First-principles data

1. aqueous conversion of [Ru(C2H7NO)(H2O)4]²⁺ (octahedral, singlet, ligand bound by 1 alcohol OH and 1 amine N, protonated at coordinated alcohol O) to [Ru(C2H7NO)(H2O)5]²⁺ (octahedral, singlet, ligand bound by 1 amine N, protonated at alcohol O), balanced by liquid water; ligand, in any protonation state: ethanolamine: ωB97M-V/SMD//B3LYP-D4 with 12 explicit outer waters and a learned potential's vibrations (remark: not checked against measurements; unsure by about 10 kJ/mol) standard Gibbs energy difference (products − reactants) at 25 °C 31.0 kJ/mol
2. the gas-phase dissociation ZnMe(hfac)⁺ → Zn(hfac) + CH3⁺, hfac: hexafluoroacetylacetonato: ωB97M-V//ωB97X-D3(BJ) (remark: not checked against measurements) D(0 K) 3.43 eV
3. o-hafnium oxide in Pca2_1, N-on-O substitution (N_{O}), S = 1/2 center of charge 0 and roughly C1 symmetry, on the O site coordinated by 3 Hf at 2.10 Å on average: DD-PBE0 on HSE06 geometries (remark: the electron may be partly the host's own) summed spin population Σρ(Hf) -0.01 electrons, summed spin population Σρ(N) 0.83 electrons, summed spin population Σρ(O) 0.18 electrons
4. otherwise clean Si(001)-2×1, loss peak (mostly the Si-H stretch of SiH bonded to three Si) in the infrared difference spectrum (after less before, reacting groups only, field normal to the surface, 20 cm-1 line width) of the step Cl* + H* → HCl(g) (at the two atoms of one dimer (Si-Cl and Si-H)), 2.4 nm² cell: r2SCAN+rVV10 (remark: the product may have lower forms) harmonic frequency 2173 cm^-1
5. asymmetric 43.2° grain boundary (5 -8 4)/(-10 -2 1) (Σ35) in L12 Al3Lu: PBEsol + Landauer transport (remark: the same calculation in r2SCAN missed its lab check on pure metals' clean boundaries; a form of nearly equal energy has another resistance) resistance-area product 1.82 fΩ m², average reflection probability R for electrons incident from the (5 -8 4) grain 51.5 %, average reflection probability R for electrons incident from the (-10 -2 1) grain 53.1 %, areal Landauer conductance 0.2871 ×10¹⁵ S/m²
6. a-SiO2 slab with 4.1 surface OH per nm², inhibitor layer of methoxytrimethylsilane (bound by SiMe3(OMe) + H* → SiC3H9* + CH4O), 1.45 nm² supercell: ωB97M-V//r2SCAN+rVV10 (remark: r2SCAN+rVV10 missed its lab check on layers' densities and losses; one patch of a glass that a learned potential made; the slab has a lower form; this layer may not form) mean reaction energy of the molecules added between 0 and 0.7 per nm² -0.52 eV, mean reaction energy of the molecules added between 0.7 and 1.4 per nm² -0.54 eV, mean reaction energy of the molecules added between 1.4 and 2.1 per nm² -0.32 eV, mean reaction energy of the molecules added between 2.1 and 2.8 per nm² -0.20 eV, mean reaction energy of the molecules added between 2.8 and 3.4 per nm² 0.09 eV
7. amorphous multicomponent oxide with In, Ga and Zn cations in a mole ratio of 5:1:3, O atom (bonded to 1 In, 1 Ga and 1 Zn; to 1 In, 1 Ga and 2 Zn without the defect; 3.19 Å from the defect) at an O vacancy holding one H (charge +1; as H on metal; the missing O was bonded to 2 In and 2 Zn; nearest metals Zn at 1.7 Å, In at 2.5 Å, In at 2.7 Å, Zn at 2.8 Å and Ga at 3.1 Å): r2SCAN (remark: not checked against measurements; a learned potential made the glass; includes a lasting rearrangement of the glass; without the cell's charged background, about 0.2 eV higher per unit of positive charge; with the core hole its sign may differ) initial-state ΔBE(O 1s) vs. the O mean in the defect-free film 0.20 eV, initial-state O 1s core-level shift (CLS) from the same atom's binding energy in the pristine structure -0.45 eV
8. pristine iridium (111) substrate, intact adsorbed CF3COOH, surface coverage 0.98 nm⁻²: r2SCAN on r2SCAN+rVV10 geometries work function after adsorption 5.66 eV
9. F-covered bixbyite In2O3(111) with 3.4 F atoms per nm², reaction In* + 3 F* + 2 HBr(g) → In vacancy + InFBr2(g) + 2 HF(g) at a top In atom (originally bonded to 3 O and 3 F), 1.78 nm² surface cell: HSE06-D3(BJ)//r2SCAN+rVV10 (remark: r2SCAN+rVV10 missed its lab check on which materials etch) ΔE_overall per atom removed 4.26 eV
10. bare wurtzite ZnO(10-10), etch step *OH + *OH → *O + H2O(g) (H2O forming from OH and a neighbouring OH; once the site has reacted with 2 HCl), 1.34 nm² cell: HSE06-D3(BJ)//r2SCAN+rVV10 (remark: not checked against measurements; other bonds change too; the initial surface may have a lower form) reaction energy to the separated products, at the best site found 1.94 eV
11. TS1 of aqueous Si-N scission by OH⁻ (silicon nitride modeled as the cluster Si(NH2)2F-NHSiH3), 4 further explicit waters, etchant at 1 mol/L, associative path; at this point: Si-O forms: B3LYP-D4/C-PCM interatomic distance r(Si-N) for the bond to the departing group 1.711 Å, unsigned wavenumber of the imaginary mode 101 cm^-1, forming Si–O bond distance 2.870 Å, ∠(forming bond, bond to LG) 82 deg
12. amorphous Si3N4 with 4.3 NH2 and 4.3 NH per nm², reaction [C4H11O3Si]* + Mo(CO)6 → [C4H11O3Si]Mo(CO)5* + CO at a full inhibitor layer of butyltrihydroxysilane (bound by Si(nBu)(OH)3 + NH2* → SiC4H11O3* + NH3; 3.4 per nm²), less one molecule per cell,, 1.16 nm² cell, gas at 10 Pa: transition-state theory on rev-vdW-DF2//r2SCAN+rVV10 (remark: not checked against measurements; an unconfirmed saddle; its edge-sharing tetrahedra may be unusually reactive; one patch of a glass that a learned potential made; the reference layer relaxed to a lower form; the separated products may be too high; the slab has a lower form; with estimated vibrations) log10 of the net rate per site in s⁻¹ at 150 °C, for this reaction in the absence of competing ones -10.3, log10 of the net rate per site in s⁻¹ at 250 °C, for this reaction in the absence of competing ones -8.5, log10 of the net rate per site in s⁻¹ at 350 °C, for this reaction in the absence of competing ones -7.3